Calculated properties

Task: estimate the PBEsol result for Fe$_{2}$Ni$_{3}$Pt$_{3}$ [P4mm] (+0.75% equibiaxial strain in (001)).
Answer: strain normal to the (001) plane -0.961 %

Q: What does r2SCAN give for CrF$_{6}$Nb [I4/mmm] (+1.5% equibiaxial strain in (001))?
A: The strain normal to the (001) plane is -0.604 %.

Q: What does PBEsol give for rutile WO2 [P42/mnm] (+2.4% biaxial strain in the (001) plane)?
A: The strain normal to the (001) plane is -1.253 %.

Task: estimate the PBE result for CoNi$_{4}$Si$_{10}$ [I4/mmm] (-2% equibiaxial strain in (001)).
Answer: strain normal to the (001) plane 2.938 %

Task: estimate the PBE result for ordered Mg$_{0.5}$Zn$_{0.5}$F$_{2}$ [P$\bar{4}$2$_{1}$m] (+1% equibiaxial strain in (001)).
Answer: strain normal to the (001) plane -0.755 %

Q: What does PBE give for CuO [P42/mmc] (-1.5% biaxial strain in the (001) plane)?
A: The strain normal to the (001) plane is 1.109 %.

Q: What does PBEsol give for Fe$_{2}$Ni$_{9}$Pt [P4/mmm] (+1% equibiaxial strain in (001))?
A: The strain normal to the (001) plane is -1.189 %.

Q: What does PBE give for ordered AuCl$_{0.5}$Br$_{0.5}$ [I4$_{1}$md] (-3.6% equibiaxial strain in (001))?
A: The strain normal to the (001) plane is 3.445 %.

Task: estimate the PBE result for CrLa$_{2}$O$_{6}$ [I$\bar{4}$2m] (-1.5% equibiaxial strain in (001)).
Answer: strain normal to the (001) plane 1.604 %

Task: estimate the PBE result for AlCu$_{2}$Ni [P2/m] (-0.5% equibiaxial strain in (001)) (remark: doubtful).
Answer: strain normal to the (001) plane 0.360 %

Task: estimate the PBEsol result for ordered LaScSn$_{0.5}$Si$_{0.5}$ [I4mm] (+0.5% equibiaxial strain in (001)).
Answer: strain normal to the (001) plane -0.306 %

Task: estimate the PBE result for NbO$_{6}$RuSr$_{2}$ [I4/m] (+2.25% equibiaxial strain in (001)).
Answer: strain normal to the (001) plane -1.376 %

Q: What does PBE give for layered perovskite distrontium ruthenate (-0.8% equibiaxial strain in (001))?
A: The strain normal to the (001) plane is 0.521 %.

Q: What does PBEsol give for C$_{3}$GePb$_{4}$ [P$\bar{4}$m2] (+1.5% equibiaxial strain in (001))?
A: The strain normal to the (001) plane is -1.666 %.

Q: What does PBEsol give for C$_{3}$Si [P$\bar{4}$m2] (-1% equibiaxial strain in (001))?
A: The strain normal to the (001) plane is 0.420 %.

Q: What does PBEsol give for Ga$_{2}$S$_{2}$Te [I4$_{1}$md] (+0.8% equibiaxial strain in (001))?
A: The strain normal to the (001) plane is -0.407 %.

Q: What does PBEsol give for Li$_{4}$NbO$_{4}$ [I4/m] (+3% equibiaxial strain in (001))?
A: The strain normal to the (001) plane is -2.201 %.

Q: What does PBEsol give for LaMnAu2 [P4/mmm] (-1% biaxial strain in the (001) plane)?
A: The strain normal to the (001) plane is 0.996 %.

Task: estimate the PBEsol result for Pb$_{4}$Se$_{5}$Sn [I4/mmm] (-1.2% equibiaxial strain in (001)).
Answer: strain normal to the (001) plane 0.213 %

Task: estimate the PBE result for La$_{2}$O$_{10}$Ti$_{3}$Zn [I$\bar{4}$m2] (-0.5% equibiaxial strain in (001)).
Answer: strain normal to the (001) plane 0.752 %

Task: estimate the PBE result for CoFe$_{4}$Pt$_{3}$ [I4/mmm] (+2.4% equibiaxial strain in (001)).
Answer: strain normal to the (001) plane -2.888 %

Task: estimate the PBEsol result for Ba2MnCdO4 [P4/mmm] (+2.4% biaxial strain in the (001) plane).
Answer: strain normal to the (001) plane -1.998 %

Q: What does PBEsol give for GeMoSi [I4mm] (+1.5% equibiaxial strain in (001))?
A: The strain normal to the (001) plane is -0.602 %.

Task: estimate the PBEsol result for ordered Hf$_{0.2}$Zr$_{0.8}$O$_{2}$ [I4/mmm] (-1.5% equibiaxial strain in (001)).
Answer: strain normal to the (001) plane 0.610 %